Simulation summary

formula  space group  functional  remark  result
FrH2AsO4  Fdd2, No. 43  r²SCAN  -  distance between the nearest hydrogen and oxygen atoms 1.02 Å; distance between the nearest arsenic and oxygen atoms 1.66 Å; distance between the nearest francium and oxygen atoms 3.13 Å
BaCuO2Cl  Cmcm  r²SCAN  -  E_hull 0.0 meV per atom; cohesive energy 4.51 eV atom⁻¹; ρ_calc 4.33 g/cm^3
Ca2ScHfBi4  P2/m, No. 10  r2SCAN+rVV10  -  average interband dielectric loss factor ε″ over the 800–2500 nm band 16
CuAgAl  I4mm, No. 107  r²SCAN  -  mean Bader atomic volume of copper 15.4 Å3; mean Bader atomic volume of silver 19.0 Å3; mean Bader atomic volume of aluminum 8.6 Å3
HfZrCSe  P-3m1, No. 164  r²SCAN  -  number of 5d electrons per hafnium atom in filled states 3.0; number of 4d electrons per zirconium atom in filled states 2.9; EF-referenced center of mass of the occupied Zr 4d partial DOS -3.49 eV; number of 2p electrons per carbon atom in filled states 3.3; EF-referenced center of mass of the occupied C 2p partial DOS -3.78 eV; number of 4p electrons per selenium atom in filled states 4.5
Ti4CN2  Cmcm, No. 63  r²SCAN  metallic, and in good metals electrons carry most of the heat  B/G ratio 1.62; longitudinal sound velocity vL 9.38 km s⁻¹; transverse sound velocity 5.46 km s⁻¹; Debye velocity 6.05 km s⁻¹; Debye temperature 821 K; κL,min 2.3 W/(m K)
Ba2NiPd  R3m, No. 160  r2SCAN+rVV10  -  ε″ (interband, 3 eV) 7.4; ε″ (interband, 5 eV) 4.3
Sr2Pd6GeBi  C2/m, No. 12  r²SCAN  -  distance between the nearest palladium and germanium atoms 2.46 Å; distance between the nearest palladium and bismuth atoms 2.71 Å; distance between the nearest strontium and palladium atoms 3.19 Å
Cu2Au8In  C2/m, No. 12  r²SCAN  -  distance between the nearest copper and gold atoms 2.68 Å; distance between the nearest gold and indium atoms 2.81 Å
Ba2Au3Ga4Bi  P-4m2, No. 115  r²SCAN  -  modulus of the bismuth nuclear quadrupole coupling e²Qq/h 565 MHz; frequency of the uppermost Bi NQR line 94.1 MHz
Cs2RbSrBr5  Immm  r2SCAN+rVV10  -  hole effective mass along [010] 0.64 mₑ; a-axis hole effective mass 34 mₑ
Rb4AuO  Cmcm, No. 63  r2SCAN+rVV10  -  ρλ along the worst axis 291 ×10⁻¹⁶ Ω m²
La2UO6  Immm, No. 71  r²SCAN  -  atomic volume 14 Å³ per atom
LaAg2Ga  Amm2, No. 38  r²SCAN  -  σ_abs/V for a small spherical nanoparticle in water at λ = 400–700 nm 20 μm²/μm³; σ_abs/V for a small spherical nanoparticle in water at λ = 700–1350 nm 5.1 μm²/μm³
BaNiZnGa2  P4/mmm, No. 123  r²SCAN  -  average interband dielectric loss factor ε″ over the 800–2500 nm band 26
Lu3GaSe2  Immm  r²SCAN  -  average interband dielectric loss factor ε″ over the 800–2500 nm band 18